DFT results

MgPtPd4 (Cmmm), neutral boron interstitial defect (B_i), 36 atoms per supercell by BEEF-vdW => density of states within about 0.4 eV of the Fermi level 0.827 states/eV per atom
LaPdIn4Ga2 (P4/mmm), indium-site magnesium (Mg_In), 1 in every 16 substituted by DFT-HSE06 => density of states within about 0.4 eV of the Fermi level 0.242 states/eV per atom
Ba2IrPt3Ge4 (P-4m2) by DFT-PBEsol => density of states within about 0.4 eV of the Fermi level 0.557 states/eV per atom
Zr2V3W (R-3m), neutral vanadium-on-tungsten antisite, 24 atoms per supercell by HISS => density of states within about 0.4 eV of the Fermi level 1.237 states/eV per atom
TaCo3Al2 (P4/mmm) by TM (remark: doubtful: the average over energy may be far from the value at the Fermi level itself, and can even change the other way) => density of states within about 0.4 eV of the Fermi level 0.542 states/eV per atom
NpCu2Ge2 (I4/mmm), copper-site nickel (Ni_Cu), 1 in every 10 substituted by DFT (LDA) => density of states within about 0.4 eV of the Fermi level 1.582 states/eV per atom, spin polarisation near the Fermi level 81.42 %, net spin moment of the cell 18.85 μB, largest spin moment on one atom 3.511 μB
SrAuZnGa2 (I-4m2) by DFT-PBEsol => density of states within about 0.4 eV of the Fermi level 0.423 states/eV per atom
HfTaSe3Te (P3m1) by HSE03 => density of states within about 0.4 eV of the Fermi level 0.326 states/eV per atom